Calculated properties

compound & space group & system & theory & result & experiment \\
\hline
KNO2 & No. 38 & - & PBEsol & theoretical bandgap energy 2.05 eV & - \\
W2Nb5 & R-3m & - & MACE-MPA-0 (machine-learned potential) & mean atomic volume 17.6 Å^3/atom & - \\
CuHf3 & No. 123 & - & LDA & heat of formation -0.10 eV/atom & - \\
Th2ZnMgN4 & No. 25 & - & MACE-MPA-0 (machine-learned potential) & heat of formation -1.11 eV/atom & - \\
ZnTe & No. 181 & +2.4% biaxial strain in the (11-20) plane, other dimensions held & PBEsol & theoretical bandgap energy 0.31 eV & unstrained ZnTe (cubic, F-43m): band gap = 2.26 eV (300 K) \\
PdCs2H4 & No. 136 & +1.2% uniaxial strain along [001] & r2SCAN & lowest optical phonon frequency at Γ (imaginary shown as negative) 32.31 cm⁻¹; average ε∞ 2.776; directionally averaged long-wavelength refractive index 1.666; refractive index difference ne − no 0.017 & - \\
IrCdAgH6 & No. 216 & - & revTPSS & heat of formation 0.14 eV/atom & - \\
La3AlO & Pm-3m & +1.12% shear strain between [110] and [001] & HSE06 & D(E) averaged from about 0.2 eV below to about 0.2 eV above EF 0.453 states/eV per atom; strain energy per atom 0.326 meV atom⁻¹; shearing stress (τ) 0.403 GPa & - \\